First-principles data

compound, symmetry, system, experiment, functional, remark, result
rhombohedral TaMo₂N₃, R32, -, -, r²SCAN, -, "ρab (phonon-limited, 300 K) 36.64 μΩ cm; c-axis ρe-ph at 300 K 27.68 μΩ cm; λe-ph 1.134; electron MFP at 300 K 2.430 nm"
trigonal WMo₃Se₇Te, P3m1, at 4.5 gigapascals, -, rVV10, without LO-TO splitting, highest-frequency Γ mode without LO–TO splitting 339 cm^-1
tetragonal Hf₃Se₂, I4/mmm, -, -, rev-vdW-DF2, without LO-TO splitting, highest-frequency Γ mode without LO–TO splitting 191 cm^-1
Y3Ru2Cu, P4/mmm, -, -, r2SCAN+rVV10, -, ΔHf -0.33 eV atom⁻¹
pyrite-type SnO₂, Pa3̄, -0.5% uniaxial deformation along [111], SnO2 (P42/mnm): band gap 3.6 eV (n-type), DD-RSH-CAM, -, computed minimum direct band gap 3.862 eV
rhombohedral Zr₂In₂N, R3̄m, -, -, r2SCAN+D3(BJ)-ATM, -, computed VBM–CBM gap 0.00 eV
tetragonal Ti₂NiPd, P4mm, -, -, LDA, -, V/N 13.8 Å3/atom
orthorhombic Ca₂MgO₃, Immm, at 4.5 gigapascals, -, GGA-PBEsol, without LO-TO splitting, highest-frequency Γ mode without LO–TO splitting 485 cm^-1
monoclinic Ca₂HfNbSb₄, P2/m, -, -, rVV10, -, N(E) within ~0.2 eV of EF 0.592 states/eV per atom
InSnIBr2, C2/m, -, -, BEEF-vdW, -, ΔH_mix relative to InSnI₃ (C2/m) and InSnBr₃ (C2/m) 2.110 meV atom⁻¹
CoPS, Pmn21, +1% uniaxial strain along [100], -, LDA, -, strain-induced change in total energy 1.056 meV atom⁻¹; uniaxial stress σ (positive in tension) 2.640 GPa
tetragonal HfZrIn, P4/nmm, -, -, GGA-PBEsol, -, K0 101 GPa